Simulation summary

With r2SCAN meta-GGA, we obtain for Fe8Co2Si in C2/m, no. 12 a shear modulus of 82 GPa and a Young's modulus E of 214 GPa.
With r2SCAN meta-GGA, we obtain for D022 WNi3 a bulk modulus B of 274 GPa.
With r²SCANh, we obtain for Zn32O16TeSe15 in I-4, no. 82 a V/N of 16 Å^3/atom.
With r2SCAN meta-GGA, we obtain for Mn3FeAl4 in I4/mmm an E_f of -0.3 eV atom⁻¹.
Calculations on double perovskite Cs2BiCuCl6 in Fm-3m with an optimally tuned hybrid (PBE-based) yield a short-range HFX fraction α_SR (tuned) of 32.4 % and a spread Ω of the Wannier function used in the optimal tuning of 4.28 Å².
With r2SCAN meta-GGA, we obtain for the (132) surface of Ca3Ag2Ga9 in Pmmn a surface energy per unit area of 0.8 J/m².
With r2SCAN meta-GGA, we obtain for Sc7Pd2Te2 in Imm2, no. 44 a ρ_calc of 5.24 g/cc, an energy above the lowest-energy combination of other phases of 9 meV/atom, a cohesive energy E_c of 4.56 eV atom⁻¹ and a DOS at the Fermi level of 0.82 per eV per atom.
With the study of doping limits (r²SCAN, against HSE06's band edges), we obtain for BaGeTeO6 in P312, no. 149 a p-type Fermi level limit above E_v of 1.96 eV and an n-type doping limit below the CBM of 0.57 eV.
With r2SCAN meta-GGA, we obtain for the (010) surface of La2MgTiO6 in P21/c (remark: with the H2O split) an E_ad of H2O on a metal(loid) cation of -2.00 eV.
Calculations on Ba2TmInSe5 in Cmc21, no. 36 with r²SCAN+rVV10 (remark: 4f moments left out) yield a total magnetic moment per atom of 0.0 μB per atom.
Calculations on Ba9CaW10O40 in I-4 (no spin) with B3LYP yield a theoretical VBM–CBM gap of 6.5 eV.
With r2SCAN meta-GGA, we obtain for IrPdB in Fdd2, no. 43 a shear modulus of 76 GPa and a Young's modulus E of 208 GPa.
Calculations on Ti2PdCu2 in Immm, no. 71 with r2SCAN meta-GGA yield a shear modulus of 52 GPa and a Young's modulus E of 139 GPa.
Calculations on the (001) surface of Mg2MnNb2O8 in C2/c with r²SCAN+U yield a surface energy per unit area of 1.1 J/m².
With r²SCAN+rVV10, we obtain for the (211) SrAu2Bi4 surface in P42/mnm, no. 136 (remark: perhaps lowered by a distortion) a surface energy per unit area of 0.5 J/m².
Calculations on tetragonal Heusler Rh2FeSn (double counting: fixed, kelvin: 600) with r²SCAN+DMFT at 600 K with a fixed double counting, paramagnetic yield a DMFT gap in the paramagnetic phase of 0.0 eV, a largest long-lived local moment along one axis in paramagnetic DMFT of 2.74 μ_B and a largest equal-time local moment along one axis in DMFT of 2.91 μ_B.